First-principles data

second intermediate minimum on the reaction path for Si–N bond rupture by H2O with H<sub>3</sub>PO<sub>4</sub> assistance in the water-solvated SiN_x model cluster Si(OH)<sub>3</sub>-NHSiH<sub>3</sub>, 3 further explicit waters, etchant at 1 mol/L, associative path; at this point: adduct by B3LYP-D4/C-PCM -> Si-N distance (bond to the leaving group) 2.004 Å
reduced-density amorphous InGaZnO<sub>4</sub> (ρ = 5.24 g cm⁻³), O atom (bonded to 1 Ga and 2 Zn; 3.16 Å from the defect) at interstitial H (charge -1; as a hydroxyl; nearest metals Zn at 2.3 Å, Zn at 2.6 Å, In at 2.9 Å, In at 3.0 Å and In at 3.3 Å) by LAK on r²SCAN geometries (remark: such values missed their lab check; a learned potential made the glass; metals trap two of the electrons, and in HSE06 such forms are almost never as stable as charge +1) -> quadrupole coupling C_Q of ¹⁷O 3.82 MHz
gas-phase dissociative ionization e⁻ + ZnH(OEt) → ZnH⁺ + OEt + 2 e⁻ by PBE0-D3(BJ)//ωB97X-D3(BJ) (remark: not checked against measurements; a structure keeps a stray imaginary mode) -> thermochemical threshold energy at 0 K 11.40 eV
IF<sub>3</sub>⁺ formation from gas-phase IF<sub>4</sub> (e⁻ + IF<sub>4</sub> → IF<sub>3</sub>⁺ + F + 2e⁻) by r²SCAN-D4//ωB97X-D3(BJ) (remark: not checked against measurements) -> thermochemical threshold energy at 0 K 13.09 eV
Si dangling bond with two N and one O back bonds near the Si(001)/Si<sub>4</sub>O<sub>5</sub>N<sub>2</sub> interface, 4.1 Å into the amorphous Si4O5N2 from interface 1, total charge 0, reaction: Si-F + H2O → Si-OH + HF by r²SCAN (remark: one path at one site in one model; an end point may not be fully relaxed; not checked against measurements) -> energy of the initial state relative to the neutral passivated site alone and H2O in the gas -0.28 eV, energy of the transition state relative to the neutral passivated site alone and H2O in the gas 1.46 eV
gaseous Si(GeH3)Cl3 by PBE0-D3(BJ) -> dipole moment 1.58 D, HOMO energy -8.50 eV, calculated HOMO-LUMO gap 7.77 eV, zero-point energy 76.7 kJ/mol, standard entropy at 298 K 384 J/(mol K), harmonic wavenumber of the strongest infrared band 591 cm-1
the gas-phase dissociative ionization e⁻ + Hf(MeCp)Me(OMe) → Hf(MeCp)Me⁺ + OCH3 + 2 e⁻ by ωB97M-V//ωB97X-D3(BJ) (remark: not checked against measurements) -> thermochemical threshold energy at 0 K 11.13 eV
B1 magnesia, C-on-Mg substitution by DD-RSH-CAM -> distance from the C atom to its nearest neighbour, O (charge -2) 1.32 Å, displacement of the C atom from the lattice site (charge -2) 1.59 Å, distance from the C atom to its nearest neighbour, O (charge -3) 1.40 Å, displacement of the C atom from the lattice site (charge -3) 1.99 Å, distance from the C atom to its nearest neighbour, O (charge -4) 1.55 Å, displacement of the C atom from the lattice site (charge -4) 1.99 Å
reaction PhEt* + O* → cyclo[C(CHCH3)CHCHCHCHCH]* + OH* on Mo(110), PhEt: ethylbenzene by harmonic transition-state theory on r²SCAN+rVV10//rev-vdW-DF2 (remark: the same calculation in rev-vdW-DF2 missed its lab check on barriers) -> log10 of the forward rate constant in s⁻¹ (200 °C, per site at unit coverages) 0.3, log10 of the forward rate constant in s⁻¹ (300 °C, per site at unit coverages) 2.4, log10 of the forward rate constant in s⁻¹ (400 °C, per site at unit coverages) 3.8, log10 of the backward rate constant in s⁻¹ (300 °C, per site at unit coverages) 5.6
F–Te pair (neutral atoms, isolated), state: lowest found, energy reference: free atoms by scalar-relativistic LDA (remark: not checked against measurements) -> interaction energy (1.1 Å apart) 40.99 eV, interaction energy (1.2 Å apart) 21.90 eV, interaction energy (1.3 Å apart) 10.33 eV, interaction energy (1.4 Å apart) 3.413 eV, interaction energy (1.5 Å apart) -0.649 eV, interaction energy (1.6 Å apart) -2.956 eV
free pair of neutral tin atoms, state: lowest found, energy reference: free atoms by scalar-relativistic CCSD(T) (remark: not checked against measurements) -> interaction energy (1.5 Å apart) 31.03 eV, interaction energy (1.6 Å apart) 19.90 eV, interaction energy (1.8 Å apart) 7.529 eV, interaction energy (2 Å apart) 1.954 eV, interaction energy (2.2 Å apart) -0.518 eV, interaction energy (2.4 Å apart) -1.761 eV
a-SiO<sub>2</sub> with a surface OH coverage of 4.1 per nm², reaction O-H* + HfCp(NMe2)3 → O-Hf(C5H5)(NMe2)2* + HNMe2 (HfCp(NMe2)3 = (cyclopentadienyl)tris(dimethylamido)hafnium) at a full inhibitor layer of 1,2,4-triazole (bound by triazole + OH* → C2H2N3* + H2O; 3.4 per nm²), less one molecule per cell,, 1.45 nm² supercell, gas pressure 10 Pa by transition-state theory on optB88-vdW//r²SCAN+rVV10 (remark: not checked against measurements; one patch of a glass that a learned potential made; the slab has a lower form; with estimated vibrations) -> Arrhenius activation energy of desorption of the gaseous product (250 °C) 0.91 eV, log10 of the rate constant of desorption of the gaseous product in s⁻¹ (250 °C) 10.4
the gas-phase dissociative ionization e⁻ + SbH2(NMe2) → SbH2⁺ + NMe2 + 2 e⁻ by B2GP-PLYP-D3(BJ)//ωB97X-D3(BJ) (remark: not checked against measurements) -> thermochemical threshold energy at 0 K 10.67 eV
elementary step Mo(NH<sub>2</sub>)I* → Mo(HI)(NH)* on β-Mo<sub>2</sub>N(001) with Mo/N termination by harmonic transition-state theory on r²SCAN+rVV10//rev-vdW-DF2 (remark: the same calculation in rev-vdW-DF2 missed its lab check on barriers; the program warned about an electronic state; a lower path, on which other bonds change too, may exist; the barrier may be too low, as DFT didn't follow the whole path) -> log10 of the forward rate constant in s⁻¹ (200 °C) -22.2, log10 of the forward rate constant in s⁻¹ (300 °C) -16.0, log10 of the forward rate constant in s⁻¹ (400 °C) -11.6
unsupported 5-cation-layer Hf<sub>0.5</sub>Zr<sub>0.5</sub>O<sub>2</sub> (211) slab cleaved from the antipolar Pbca phase, hkl relative to a 10.0 Å × 5.2 Å × 5.1 Å cell, alternating Hf and Zr cation planes, each surface covered with 4 H<sub>2</sub>O per 90 Å² cell by r²SCAN on r²SCAN+rVV10 geometries (remark: not checked against measurements) -> energy relative to the bulk monoclinic (P21/c) phase and free H2O at 0 K 137.8 meV per cation, energy of the crystal that it was cut from relative to the bulk monoclinic (P21/c) phase 40.9 meV per cation
HfSiO<sub>4</sub> (hafnium orthosilicate) (space group I4<sub>1</sub>/amd), Al-on-Si substitution, charge 0, spin 1/2, about Cs symmetry, nucleus: Si with 4 O at 1.62 to 1.64 Å, 3.95 Å from the atom with the most spin by r²SCAN on HSE06 geometries (remark: a lower, rearranged state exists) -> net spin on the atom (in its Voronoi cell) 0.000 electrons